Computed values

Task: estimate the r2SCAN on HSE06 geometries result for the Os_Zr defect in monoclinic zirconium dioxide [P2_1/c] (charge -1, spin 1/2, about C1 symmetry, nucleus: O with 3 Zr at 2.14 to 2.29 Å and 1 Os at 2.21 Å, 2.21 Å from the atom with the most spin).
Answer: ¹⁷O quadrupole coupling constant -2.44 MHz and Voronoi atomic spin population ρ 0.017 electrons

Q: What does r2SCAN on HSE06 geometries give for the Te_O defect in wurtzite zinc(II) oxide (charge +1, spin 1/2, about C1 symmetry, nucleus: O with 4 Zn at 1.94 to 2.00 Å, 3.21 Å from the atom with the most spin)?
A: The ¹⁷O quadrupole coupling constant is -1.59 MHz and the Voronoi atomic spin population ρ is 0.059 electrons.

Task: estimate the r2SCAN on HSE06 geometries result for the (Li_Mg + Sc_Mg) complex in periclase (magnesia) (charge +1, spin 1/2, about Cs symmetry, nucleus: O with 6 Mg at 2.08 to 2.13 Å, 2.94 Å from the atom with the most spin, mean of 2 alike) (remark: HSE06, which gave the structure, may spread the hole too far).
Answer: ¹⁷O quadrupole coupling constant -0.69 MHz and Voronoi atomic spin population ρ 0.033 electrons

Q: What does DD-PBE0 on HSE06 geometries give for the Ir_Al defect in α-aluminum oxide [R-3c] (charge -1, spin 1/2, about C1 symmetry, nucleus: O with 4 Al at 1.80 to 2.02 Å, 4.3 Å from the atom with the most spin) (remark: the sign means little, as η is near 1)?
A: The ¹⁷O quadrupole coupling constant is -2.22 MHz.